Formula  Symmetry  Method  Result
Rb2K3BaBr6  C2/m  r²SCAN+rVV10  V$_{zz}$ at the Rb nucleus 1.68 ×10²¹ V/m²; (V$_{xx}$ − V$_{yy}$)/V$_{zz}$ at the Rb site 0.88; magnitude of the Rb quadrupole coupling constant 5.43 MHz; maximum rubidium nuclear quadrupole resonance (NQR) frequency 3.05 MHz; V$_{zz}$ at the Ba nucleus -1.82 ×10²¹ V/m²; (V$_{xx}$ − V$_{yy}$)/V$_{zz}$ at the Ba site 0.39
hexagonal Nb-Cu-Sn compound Nb$_5$CuSn$_3$  No. 193  r2SCAN  E$_{form}$ -0.2 eV per atom
monoclinic MgNb$_3$O$_8$ (magnesium niobium oxide)  No. 8  r2SCAN  electron m* (∥ b) 1.1 m₀; electron effective mass along the a axis 4.4 m₀
LaSc(PO4)2  P-3m1  r²SCAN shifted to the HSE06 gap  ordinary refractive index at 589 nm 1.73; n$_c$(589 nm) 1.77